Calculated properties

SrCa2Au (P4mm)
functional: PET-OMat-S (machine-learned potential)
bulk modulus B_0: 21 GPa

Al4N3P (I-42m)
functional: PBEsol
bulk modulus B_0: 157 GPa

TaTi2AlB (P4/mmm)
functional: HSEsol
bulk modulus B_0: 170 GPa

AgCuIn2Se2S2 (P1)
functional: MACE-MPA-0 (machine-learned potential)
bulk modulus B_0: 50 GPa

LaPdZn2Al (Imm2)
functional: HSE06
bulk modulus B_0: 79 GPa

Co2IrZn (P4/mmm)
functional: SevenNet-0 (machine-learned potential)
bulk modulus B_0: 163 GPa

Sc4Sb3S (Cmmm)
functional: HSE06
bulk modulus B_0: 77 GPa

Na3Eu2BiS6 (C2/m)
functional: r2SCAN
bulk modulus B_0: 42 GPa

Ag2Se (Cmcm)
functional: PBEsol
bulk modulus B_0: 29 GPa

InSbO4 (I41/amd)
functional: PBEsol
bulk modulus B_0: 142 GPa

YNi2GeP (I4mm)
functional: PET-OMat-S (machine-learned potential)
bulk modulus B_0: 127 GPa

Sr3CaRh6Zn2 (R3m)
functional: PET-OMat-S (machine-learned potential)
bulk modulus B_0: 89 GPa